Within HSE06 on r2SCAN+rVV10 geometries, an unsupported 6-cation-layer HfO$_2$ (001) slab cleaved from the monoclinic P21/c phase (H$_2$O coverage of 4 per 26 Å² on each side) (remark: not checked against measurements; some molecules are loosely bound and turn easily; sensitive to the arrangement of H; the k-mesh can miss a band edge) is found to have an E$_{vac}$ − E$_{CBM}$(bulk) averaged over both faces of 1.81 eV. Within HSE06 on r2SCAN+rVV10 geometries, a free-standing (100) film of 4 cation layers cut from non-polar orthorhombic (Pbcn) Hf0.5Zr0.5O2 (indexed on a 4.9 × 5.7 × 5.2 Å cell, Hf and Zr in alternate planes, bare) (remark: not checked against measurements; the k-mesh can miss a band edge) is found to have an E$_{vac}$ − E$_{CBM}$(bulk) averaged over both faces of 2.43 eV. Within one-shot HSE06 on r2SCAN+rVV10 orbitals and geometries, a free-standing (100) film of 6 cation layers cut from monoclinic (P21/c) ZrO2 (with 2 × (O replaced by 2 F) on each face per 28 Å² cell) (remark: not checked against measurements; the k-mesh can miss a band edge) is found to have an E$_{vac}$ − E$_{CBM}$(bulk) averaged over both faces of 3.17 eV.